Calculated properties

| Formula | Symmetry | Method | Result | experiment |
|---|---|---|---|---|
| orthorhombic CuNi₂O₃ | #63 | r2SCAN+U | density 6.70 g/cm³; energy above competing phases 36 meV/atom | - |
| monoclinic BaS₂O₇ | #5 | DFT (r2SCAN) | density 3.31 g/cm³; energy above competing phases 26 meV/atom; cohesive energy 4.70 eV/atom | - |
| tetragonal BaF₂ | #136 | DFT (r2SCAN) | density 4.07 g/cm³; cohesive energy 5.30 eV/atom | BaF2 (Fm-3m): cohesive energy 366.7 kcal/mol, or 5.301 eV per atom; BaF2 (fluorite, Fm-3m): density 4.88 g/cm³ (single crystal, theoretical (X-ray) density) |
| rhombohedral ThNF | #166 | DFT (r2SCAN) | density 9.34 g/cm³; energy above competing phases -122 meV/atom; cohesive energy 6.98 eV/atom | - |
| tetragonal Pd₂Cu₂Au | #129 | DFT (r2SCAN) | density 12.67 g/cm³; cohesive energy 3.99 eV/atom; states at Fermi level 0.29 per eV per atom | - |
| orthorhombic Ca₂HfO₄ | #55 | r2SCAN+U | density 5.84 g/cm³; energy above competing phases 3 meV/atom | - |
| rhombohedral Tl₂C₆S | #166 | r2SCAN+rVV10 | density 5.33 g/cm³; energy above competing phases 34 meV/atom; cohesive energy 6.11 eV/atom; states at Fermi level 0.02 per eV per atom | - |
| hexagonal CaGa₂P₂ | #194 | DFT (r2SCAN) | density 3.83 g/cm³; energy above competing phases -34 meV/atom; cohesive energy 3.72 eV/atom | density 3.853 g/cm³ (hexagonal, single crystal, 200 K, X-ray density) |
| monoclinic Lu₂MoO₆ | #15 | DFT (r2SCAN) | density 8.21 g/cm³; energy above competing phases -31 meV/atom; cohesive energy 6.65 eV/atom | - |
| tetragonal SrTiN₂ | #129 | DFT (r2SCAN) | density 4.68 g/cm³; energy above competing phases -137 meV/atom | - |
| 2H-CuScO₂ | - | DFT (r2SCAN) | density 4.59 g/cm³; energy above competing phases 8 meV/atom; cohesive energy 5.99 eV/atom | - |
| beta-TiBr₃ | - | r2SCAN+U+rVV10 | density 4.12 g/cm³; energy above competing phases 20 meV/atom | TiBr3 (rhombohedral, R-3): density 4.24 g/cm³ (X-ray diffraction) |